{"compound": "low-density amorphous structure of InGaZnO4 at 4.75 grams per cubic centimetre", "system": "O atom (bonded to 2 In and 1 Ga; 2.91 Å from the defect) at interstitial H (charge +1; as a hydroxyl; nearest metals In at 2.6 Å, In at 2.6 Å, Ga at 2.8 Å, Zn at 3.4 Å and In at 3.5 Å)", "method": "LAK on r²SCAN geometries", "remark": "such values missed their lab check; a learned potential made the glass", "C_Q (e²qQ/h) of ¹⁷O [MHz]": 4.59}